First-principles data

triclinic Ba2 F6 O2 (space group P-1, no. 2) was studied in r2SCAN, where its stiffness coefficient c$_{44}$ equals 16.6 GPa, its stiffness coefficient c$_{55}$ equals 7.7 GPa, its stiffness coefficient c$_{66}$ equals 16.0 GPa, its stiffness coefficient c$_{14}$ equals -3.1 GPa, its stiffness coefficient c$_{15}$ equals -0.6 GPa and its stiffness coefficient c$_{16}$ equals 1.3 GPa.

orthorhombic Ni2 Tb2 Zn1 (space group Immm, no. 71) was studied in r2SCAN, where its stiffness coefficient c$_{44}$ equals 20.1 GPa, its stiffness coefficient c$_{55}$ equals 32.5 GPa and its stiffness coefficient c$_{66}$ equals 50.4 GPa.

Within r2SCAN, CaPtIn (space group Pnma) is found to have a stiffness coefficient c$_{11}$ of 107 GPa, a stiffness coefficient c$_{12}$ of 61.1 GPa, a stiffness coefficient c$_{13}$ of 55.8 GPa, a stiffness coefficient c$_{22}$ of 107 GPa, a stiffness coefficient c$_{23}$ of 82.0 GPa and a stiffness coefficient c$_{33}$ of 131 GPa.

Within r²SCAN+rVV10, cubic Pd4 Sb12 Sn1 (space group Im-3, no. 204) is found to have a stiffness coefficient c$_{11}$ of 132 GPa, a stiffness coefficient c$_{12}$ of 57.7 GPa and a stiffness coefficient c$_{44}$ of 19.7 GPa.

Within r2SCAN, TaPt5Zn4 (space group P4/mmm) is found to have a stiffness coefficient c$_{11}$ of 354 GPa, a stiffness coefficient c$_{12}$ of 110 GPa, a stiffness coefficient c$_{13}$ of 168 GPa, a stiffness coefficient c$_{33}$ of 255 GPa, a stiffness coefficient c$_{44}$ of 94.4 GPa and a stiffness coefficient c$_{66}$ of 61.3 GPa.

Within r2SCAN, monoclinic Al4 Sr5 (space group C2/m, no. 12) is found to have a stiffness coefficient c$_{11}$ of 30.1 GPa, a stiffness coefficient c$_{12}$ of 24.7 GPa, a stiffness coefficient c$_{13}$ of 16.6 GPa, a stiffness coefficient c$_{22}$ of 53.6 GPa, a stiffness coefficient c$_{23}$ of 15.6 GPa and a stiffness coefficient c$_{33}$ of 51.1 GPa.

Within r2SCAN, monoclinic Ga2 Ni1 Pd1 (space group P2$_1$, no. 4) is found to have a stiffness coefficient c$_{44}$ of 59.6 GPa, a stiffness coefficient c$_{55}$ of 56.6 GPa, a stiffness coefficient c$_{66}$ of 56.9 GPa, a stiffness coefficient c$_{15}$ of -4.6 GPa, a stiffness coefficient c$_{25}$ of 2.4 GPa and a stiffness coefficient c$_{35}$ of -6.3 GPa.

tetragonal Al1 Cu2 In1 Ni2 Ti2 (space group P-4m2, no. 115) was studied in r2SCAN, where its stiffness coefficient c$_{11}$ equals 268 GPa, its stiffness coefficient c$_{12}$ equals 67.6 GPa, its stiffness coefficient c$_{13}$ equals 134 GPa, its stiffness coefficient c$_{33}$ equals 201 GPa, its stiffness coefficient c$_{44}$ equals 97.7 GPa and its stiffness coefficient c$_{66}$ equals 34.4 GPa.

Within r2SCAN, rhombohedral In2 Ir2 Mg3 (space group R-3m, no. 166) is found to have a stiffness coefficient c$_{11}$ of 183 GPa, a stiffness coefficient c$_{12}$ of 127 GPa, a stiffness coefficient c$_{13}$ of 50.7 GPa, a stiffness coefficient c$_{33}$ of 134 GPa, a stiffness coefficient c$_{44}$ of 19.8 GPa and a stiffness coefficient c$_{14}$ of -6.8 GPa.

triclinic Cr1 Ta2 Te6 (space group P-1, no. 2) was studied in r²SCAN+rVV10, where its stiffness coefficient c$_{45}$ equals -2.2 GPa, its stiffness coefficient c$_{46}$ equals -5.2 GPa and its stiffness coefficient c$_{56}$ equals 2.1 GPa.

monoclinic Au5 Ni1 (space group C2/m, no. 12) was studied in r2SCAN, where its stiffness coefficient c$_{46}$ equals -6.6 GPa.

orthorhombic Al1 Ca2 Sc1 Se5 (space group Cmc2$_1$, no. 36) was studied in r2SCAN, where its stiffness coefficient c$_{11}$ equals 111 GPa, its stiffness coefficient c$_{12}$ equals 25.9 GPa, its stiffness coefficient c$_{13}$ equals 20.8 GPa, its stiffness coefficient c$_{22}$ equals 74.4 GPa, its stiffness coefficient c$_{23}$ equals 39.3 GPa and its stiffness coefficient c$_{33}$ equals 55.2 GPa.

triclinic C$_{18}$H$_{32}$CuN$_2$O$_8$P$_2$ (space group P-1, no. 2) was studied in r²SCAN+rVV10, where its stiffness coefficient c$_{11}$ equals 31.7 GPa, its stiffness coefficient c$_{12}$ equals 15.0 GPa, its stiffness coefficient c$_{13}$ equals 27.6 GPa, its stiffness coefficient c$_{22}$ equals 35.2 GPa, its stiffness coefficient c$_{23}$ equals 10.4 GPa and its stiffness coefficient c$_{33}$ equals 64.6 GPa.

monoclinic Sc2 Te4 V1 (space group Cm, no. 8) was studied in r²SCAN+rVV10, where its stiffness coefficient c$_{46}$ equals 5.7 GPa.

rhombohedral Ba3 O9 Sc4 (space group R-3, no. 148) was studied in r2SCAN, where its stiffness coefficient c$_{15}$ equals 1.2 GPa.

monoclinic Ba8 N7 Ni6 (space group C2/c, no. 15) was studied in r2SCAN, where its stiffness coefficient c$_{46}$ equals -1.6 GPa.

Within r2SCAN, orthorhombic Mo1 O6 Rb2 Se1 (space group Pnma, no. 62) is found to have a stiffness coefficient c$_{11}$ of 52.9 GPa, a stiffness coefficient c$_{12}$ of 19.4 GPa, a stiffness coefficient c$_{13}$ of 12.8 GPa, a stiffness coefficient c$_{22}$ of 55.4 GPa, a stiffness coefficient c$_{23}$ of 10.6 GPa and a stiffness coefficient c$_{33}$ of 46.2 GPa.

Within r²SCAN+U, monoclinic Ag1 Co1 F5 (space group C2/c, no. 15) is found to have a stiffness coefficient c$_{11}$ of 127 GPa, a stiffness coefficient c$_{12}$ of -19.1 GPa, a stiffness coefficient c$_{13}$ of 36.2 GPa, a stiffness coefficient c$_{22}$ of 118 GPa, a stiffness coefficient c$_{23}$ of -28.5 GPa and a stiffness coefficient c$_{33}$ of 102 GPa.

orthorhombic Mg2 Pt1 Sn1 (space group Cmc2$_1$, no. 36) was studied in r2SCAN, where its stiffness coefficient c$_{44}$ equals 23.8 GPa, its stiffness coefficient c$_{55}$ equals 52.4 GPa and its stiffness coefficient c$_{66}$ equals 34.0 GPa.

Within r²SCAN+rVV10, triclinic Ga2 Mg1 Se2 Te2 (space group P1, no. 1) is found to have a stiffness coefficient c$_{44}$ of 29.8 GPa, a stiffness coefficient c$_{55}$ of 29.7 GPa, a stiffness coefficient c$_{66}$ of 22.8 GPa, a stiffness coefficient c$_{14}$ of -0.7 GPa, a stiffness coefficient c$_{15}$ of -0.9 GPa and a stiffness coefficient c$_{16}$ of -1.2 GPa.

monoclinic Ba2 S4 Ti1 (space group P2$_1$/c, no. 14) was studied in r²SCAN+rVV10, where its stiffness coefficient c$_{46}$ equals -1.0 GPa.

triclinic C$_9$H$_{16}$B$_9$NO (space group P-1, no. 2) was studied in r²SCAN+rVV10, where its stiffness coefficient c$_{44}$ equals 4.8 GPa, its stiffness coefficient c$_{55}$ equals 6.4 GPa, its stiffness coefficient c$_{66}$ equals 7.3 GPa, its stiffness coefficient c$_{14}$ equals 1.0 GPa, its stiffness coefficient c$_{15}$ equals -0.9 GPa and its stiffness coefficient c$_{16}$ equals -3.9 GPa.

Within r2SCAN, monoclinic B4 La1 O12 Sc3 (space group C2/c, no. 15) is found to have a stiffness coefficient c$_{46}$ of 11.3 GPa.

Within r2SCAN, rhombohedral Co2 Cr8 Cu1 Fe1 S16 (space group R3m, no. 160) is found to have a stiffness coefficient c$_{11}$ of 159 GPa, a stiffness coefficient c$_{12}$ of 63.0 GPa, a stiffness coefficient c$_{13}$ of 58.6 GPa, a stiffness coefficient c$_{33}$ of 164 GPa, a stiffness coefficient c$_{44}$ of 43.5 GPa and a stiffness coefficient c$_{14}$ of -6.5 GPa.